triclinic CuGa2LiO12Sr2Te2 (001) (space group No. 2) by r2SCAN+U → valence band maximum below the vacuum level 1.48 eV
orthorhombic LaYO3 (space group Pnma), (100) surface by r2SCAN+rVV10 → valence band maximum below the vacuum level 5.44 eV
In2SbSe2 (space group C2/m), (20-1) surface by r2SCAN+rVV10 → valence band maximum below the vacuum level 5.76 eV
Ca2SnON2 (space group P-3m1), (01-12) surface by r2SCAN+rVV10 → valence band maximum below the vacuum level 3.86 eV
KNO3 (space group R-3c), (10-14) surface by r2SCAN+rVV10 → valence band maximum below the vacuum level 5.26 eV
rhombohedral Ca3LiO6Sb (11-20) (space group No. 167) by r2SCAN meta-GGA → valence band maximum below the vacuum level 4.61 eV
monoclinic ordered Sn0.1Ge0.9 (100) (space group No. 13) by r2SCAN+rVV10 → valence band maximum below the vacuum level 4.55 eV
orthorhombic S2Si (110) (space group No. 72) by r2SCAN+rVV10 → valence band maximum below the vacuum level 6.47 eV